- Mg6STeSe4 (No. 12): PET-MAD-S 1.6 (machine-learned potential) volume 21.0 Å³/atom
- ordered Ti2Ru3BiSb0.5As0.5 (No. 8): GGA-PBEsol volume 16.6 Å³/atom
- ordered Si0.5Sn0.5 (No. 186): r²SCAN volume 27.2 Å³/atom
- BaSnTi2O6 (No. 8): MACE-MPA-0 (machine-learned potential) volume 13.5 Å³/atom
- MgCd2Zn4Te7 (No. 160), +0.75% equibiaxial strain in (0001): r²SCAN volume 31.5 Å³/atom
- BeZn5S4Te2 (No. 156): r²SCAN volume 21.5 Å³/atom
- Hf2TiS4Se2 (No. 8): HSE06+D3 volume 22.6 Å³/atom
- HfZrTiSe6 (No. 8), +1% [100] uniaxial strain: r²SCAN+D3(BJ) volume 24.3 Å³/atom